At the r2SCAN+rVV10 level, the trigonal SrMg$_2$Bi$_2$ (0001)/rhombohedral Sb$_2$Te$_3$ (0001) interface shows an ideal work of separation of 0.420 J/m^2, a shortest interatomic distance across the interface of 3.00 Å and an interface dipole Δ of -0.168 eV.
At the r2SCAN+rVV10 level, the rhombohedral InF$_3$ (01$\bar{1}$2)/HfO$_2$ (011) [Pbca] interface shows an ideal work of separation of 1.33 J/m^2, a shortest interatomic distance across the interface of 2.06 Å and an interface dipole Δ of 0.592 eV.
At the r2SCAN+rVV10 level, the hexagonal C (0001)/orthorhombic SrGa$_2$Te$_4$ (010) interface (remark: this method failed a lab check: work of separation) shows an ideal work of separation of 0.272 J/m^2.
At the r2SCAN+rVV10 level, the monoclinic ZrSe$_3$ (001)/orthorhombic GeS (001) interface shows an ideal work of separation of 0.259 J/m^2, a shortest interatomic distance across the interface of 3.42 Å and an interface dipole Δ of -0.138 eV.
At the r2SCAN+rVV10 level, the L12 VRh$_3$ (110)/cubic CdTe (110) interface (remark: this method failed a lab check: work of separation) shows an ideal work of separation of 2.36 J/m^2.
According to r2SCAN+rVV10, the fcc Al (111)/orthorhombic GeAsSe (001) interface, fit 2 (remark: this method failed a lab check: work of separation) has an ideal work of separation of 0.467 J/m^2.
At the r2SCAN+rVV10 level, the cubic YSe (100)/cubic TaIr$_3$ (100) interface shows an ideal work of separation of 3.33 J/m^2, a shortest interatomic distance across the interface of 2.95 Å and a contact potential difference Φ(YSe) − Φ(TaIr$_3$) of -1.90 eV.
At the r2SCAN+rVV10 level, the aragonite-type LaBO$_3$ (101)/Ruddlesden-Popper Ba$_2$ZrS$_4$ (001) interface shows an ideal work of separation of 1.13 J/m^2, a shortest interatomic distance across the interface of 2.72 Å and an interface dipole Δ of -0.131 eV.